With r2SCAN+rVV10, we obtain for FeO(OH)·2H2O [P21] a max. atomic moment of 3.48 μB, a volume magnetization μ0M of 0.00 T and a ferromagnetic stabilization energy relative to the lowest competing magnetic order of -405 meV per magnetic atom.